compound	system	method	remark	result
rutile TiO2 with 1 La for Ti and 1 P for Ti in 16 formula units	lowest arrangement found, stress-free, space group P1	r2SCAN+rVV10	not checked against measurements; the rutile cell is partly reconstructed; the rutile cell can't hold a distortion that may lower it	proportion of the valence band edge derived from oxygen states 0.97; normalized projection of the CBM onto Ti atoms 0.94; normalized projection of the CBM onto O atoms 0.05
perovskite SrZrO3 with 1 Ta for Zr and 1 N for O in 8 formula units	lowest arrangement found, stress-free, space group P1	r2SCAN+rVV10	not checked against measurements	proportion of the valence band edge derived from oxygen states 0.46; proportion of the valence band edge derived from nitrogen states 0.40; proportion of the valence band edge derived from tantalum states 0.10; normalized projection of the CBM onto Zr atoms 0.53; normalized projection of the CBM onto Ta atoms 0.35; normalized projection of the CBM onto O atoms 0.06
perovskite BaZrO3 with 2 Al substituting for Zr and 1 O vacancy per 8 formula units	lowest-energy configuration found, zero stress, space group Amm2	r2SCAN+rVV10	not checked against measurements; its symmetry isn't settled	proportion of the valence band edge derived from oxygen states 0.99; normalized projection of the CBM onto Zr atoms 0.90; normalized projection of the CBM onto Ba atoms 0.06; normalized projection of the CBM onto O atoms 0.05
(Gd, Ta) co-doped rutile TiO2 with 1 Gd and 1 Ta on Ti sites in 16 formula units	most stable of the configurations tested, unstressed, monoclinic Cm	r2SCAN+rVV10	not checked against measurements; the rutile cell can't hold a distortion that may lower it; 4f levels left out	proportion of the valence band edge derived from oxygen states 0.97; normalized projection of the CBM onto Ti atoms 0.87; normalized projection of the CBM onto O atoms 0.06; normalized projection of the CBM onto Ta atoms 0.06